Crystal & Space group & System & Theory & Calculated smallest direct gap [eV] & lab value \\
\hline
BiBaLi & P$\bar{6}$m2, #187 & - & HSE06 & 0.877 & - \\
TlLuPI & R3m, #160 & - & r²SCAN+rVV10 & 2.620 & - \\
3R-MoSe$_2$ & R3m, #160 & freestanding sheet, 1L & r²SCAN & 1.663 & bulk MoSe2 (P63/mmc): smallest direct gap = 1.57 eV (300 K, A exciton transition energy, exciton binding not added) \\
ZnMg$_2$Cl$_6$ & C2/m, #12 & - & r²SCAN+D3(BJ) & 5.510 & - \\
Ge$_2$N$_2$O(010) surface & Cmc2$_1$, #36 & film thickness 5.8 Å & HSE06@PBE & 2.858 & - \\
GeSSe & P3m1 & - & r²SCAN+D3(BJ) & 1.091 & - \\
HfSnO4 & Cmmm & (010) surface, 13.8 Å film & HSE06 & 3.390 & - \\
SnO$_2$(10$\bar{1}$0) surface & P3$_1$21, #152 & film thickness 7.6 Å & HSE06@PBE & 2.842 & bulk SnO2 (rutile, P42/mnm): band gap = 3.7 eV (0 K) \\
KNO3 & R3m & - & PBE0@PBE & 5.958 & - \\
BiSbS$_3$ & Cm, #8 & freestanding sheet, layer count 2 & HSE06@PBE & 1.452 & - \\
MoSSe & P6$_3$mc, #186 & - & HSE06@PBE & 2.214 & - \\
GaLiNa$_2$As$_2$(110) surface & Cmce, #64 & film thickness 9.2 Å & PBE+D3 & 0.925 & - \\